DFT results

At the r²SCAN level, rhombohedral zirconium indium carbide (Zr$_{2}$In$_{2}$C) in R$\bar{3}$m, rhombohedral shows a V/N of 20 Å³ per atom.
At the HSE06+D3 level, orthorhombic C$_{2}$N$_{2}$ in Pbca, orthorhombic (+1% biaxial strain in the (001) plane) shows a calculated direct gap E$_{g}$,dir of 6.264 eV.
According to r²SCANh, monoclinic indium aluminum phosphide (In$_{5}$AlP$_{6}$) in Pm, monoclinic has a calculated E$_{g}$ of 1.9 eV.
According to HSE06, rhombohedral dysprosium thallium selenide (DyTlSe$_{2}$) in R$\bar{3}$m, rhombohedral (remark: doubtful: the run may have ended in a false, metastable or unconverged electronic or spin state) has a N(E) within ~0.2 eV of E$_{F}$ of 0.773 states/eV per atom, a spin polarisation near the Fermi level of -93.62 % and a highest spin moment of any atom of 4.843 Bohr magnetons.